Calculations on carbon on the gallium site in wurtzite GaN (space group P6_3mc, hexagonal) with DD-RSH-CAM yield a nearest-neighbour C–N distance, charge state +1 of 1.56 Å and an off-centre displacement of the C atom at charge +1 of 0.02 Å.
Calculations on carbon on the aluminum site in ordered Sc0.125Al0.875N (space group Cm, monoclinic) (ordered alloy, Wyckoff position 2a, coordinated by 4 N at an average distance of 1.91 Å) with HSE06 yield a nearest-neighbour C–N distance, charge state +1 of 1.39 Å, an off-centre displacement of the C atom at charge +1 of 0.65 Å, a nearest-neighbour C–N distance, charge state -1 of 1.36 Å, an off-centre displacement of the C atom at charge -1 of 1.27 Å, a nearest-neighbour C–N distance, charge state -2 of 1.44 Å and an off-centre displacement of the C atom at charge -2 of 1.15 Å.